First-principles data

Formula & Space group & Functional & Remark & Result \\
\hline
Cr$_2$SbS$_2$ & P2$_1$/m, No. 11 & r2SCAN & metallic, and in good metals electrons carry most of the heat & B/G ratio 1.26; longitudinal acoustic velocity 4.16 km s⁻¹; speed of sound (transverse waves) 2.58 km s⁻¹; mean sound velocity v$_m$ 2.85 km s⁻¹; T$_{Debye}$ 313 K; lower limit of lattice thermal conductivity 0.71 W/m·K \\
Ag$_9$Au$_2$Zn & P4/mmm, No. 123 & r2SCAN & - & free-carrier plasma energy without interband screening 7.71 eV; lowest of the three principal unscreened plasma energies 7.63 eV; Q$_{LSP}$ (−ε′/ε″) at 633 nm 7.3; solar absorptance of an opaque sample 11 %; visible transmittance T$_{vis}$ at a film thickness of 10 nm 52 %; hyperbolic spectral bandwidth Δ(ħω) 0.00 eV \\
NiCrF$_6$ & R$\bar{3}$, No. 148 & r²SCAN+U & - & B/G ratio 0.97; longitudinal acoustic velocity 4.68 km s⁻¹; speed of sound (transverse waves) 3.09 km s⁻¹; mean sound velocity v$_m$ 3.38 km s⁻¹; T$_{Debye}$ 443 K; lower limit of lattice thermal conductivity 1.2 W/m·K \\
Os(NH$_3$)$_4$(NO)Cl$_3$ & I4mm, No. 107 & r²SCAN+rVV10 & - & ρ 2.92 g cm⁻³ \\
K2HgNpS4 & P2/m & r²SCAN+rVV10 & - & electron effective mass along b 4.3 m_0; electron effective mass along a 7.1 m_0 \\
Cs$_3$FeBr$_5$ & I4/mcm, No. 140 & r²SCAN+U+rVV10 & - & formation energy per atom -1.68 eV atom⁻¹ \\
Hf2Rh3In & P-3m1 & r2SCAN & - & number of 5d electrons per hafnium atom in filled states 2.8; Hf 5d-band center vs. E$_F$ (occupied states) -3.39 eV; number of 4d electrons per rhodium atom in filled states 8.3; Rh 4d-band center vs. E$_F$ (occupied states) -3.17 eV; number of 5s electrons per indium atom in filled states 1.1; In 5s-band center vs. E$_F$ (occupied states) -6.98 eV \\
CrAsO$_4$ (chromium arsenate) & Pnma, No. 62 & r²SCAN+U & - & m$_e$* along c 1.2 m_0; electron effective mass along b 1.4 m_0; electron effective mass along a 4.0 m_0 \\